PtSe in P42/mmc, #131, (100) surface, a half-occupied layer of PtSe2 termination above Pt, from the bulk band edges by HSE06 => ionization potential 6.2 eV
Sr7GeN6 in Pbcn, #60, (112) surface, 2 Sr (out of Sr3N) termination above SrN (out of Sr3N) and Sr, from the bulk band edges by r2SCAN => ionization potential 2.1 eV
RuGaCa2O6 in P21/c, #14, (10-1) surface, a half-occupied layer of O termination above a half-occupied layer of O and O, from the bulk band edges by r2SCAN => ionization potential 6.1 eV
CoSn2O5 in Cmcm, (001) surface, ending in O over SnO, from the bulk band edges by r2SCAN+U => ionization potential 6.4 eV